HISS gives an O vacancy near the interface of SiO2 on the polar faces of Al0.25Ga0.75N (5.9 Å into the amorphous SiO2 from interface 1, the metal face, (0001), of Al0.25Ga0.75N against SiO2, total charge 0, reaction: among the atoms of Si-Si + H2, a step that breaks H-H and forms Si-H and Si-H) (remark: one path at one site in one model; may include a change elsewhere in the stack; the reactants have a lower arrangement; not checked against measurements) a ΔE_rxn of -3.28 eV. RPBE predicts that an O vacancy near the interface of SiO2 on relaxed Si0.25Ge0.75(001) (1.4 Å into the amorphous SiO2 from interface 1, total charge 0, reaction: Si-Si + H2 → Si-H + H-Si) (remark: one path at one site in one model; the reactants have a lower arrangement; the products have a lower arrangement; not checked against measurements) has a ΔE_rxn of 0.80 eV. r²SCAN gives an O vacancy near the interface of SiO2 on Si(110) (2.6 Å into the amorphous SiO2 from interface 1, total charge 0, reaction: Si-Si + a free H atom → Si• + H-Si, or a bridge of H) (remark: one path at one site in one model; not checked against measurements) a ΔE_rxn of -1.15 eV. RPBE gives a Ge3≡Ge• dangling bond near the SiO2/Ge(001) interface (0.7 Å into the Ge from interface 1, total charge 0, reaction: Ge• + HCl → Ge-Cl + H) (remark: one path at one site in one model; the released atom ends up bonded, not free; an end point may not be fully relaxed; the reactants have a lower arrangement; not checked against measurements) a ΔE_rxn of -0.47 eV. r2SCAN+rVV10 gives an O vacancy near the interface of amorphous La2O3 on amorphous SiO2 (1.2 Å into the amorphous SiO2 from interface 1, total charge 0, reaction: Si-Si + H2O → Si-OH + H-Si) (remark: one path at one site in one model; the reactants have a lower arrangement; not checked against measurements) a ΔE_rxn of -1.48 eV. r2SCAN+rVV10 gives a regular arsenic-arsenic bond near the interface of Al2O3 with the arsenic-terminated (001) face of In0.5Ga0.5As (1.2 Å into the In0.5Ga0.5As from interface 1, the upper As-terminated (001) face of In0.5Ga0.5As against Al2O3, total charge 0, reaction: among the atoms of As-As + NH3, a step that breaks As-Al, O-Al and N-H and forms As-H) (remark: one path at one site in one model; the reactants have a lower arrangement; the products have a lower arrangement; not checked against measurements) a ΔE_rxn of 0.15 eV. HISS gives an O vacancy near an interface of the Al-doped HfO2/SiO2 bilayer on Si(001) (0.2 Å into the amorphous HfO2 from interface 3, the second interface of SiO2 with HfO2, total charge +1, reaction: H in the O vacancy → the vacancy + H on a nearby anion) (remark: one path at one site in one model; an end point may not be fully relaxed; the path dips below its end; the products have a lower arrangement; not checked against measurements) a ΔE_rxn of 1.79 eV.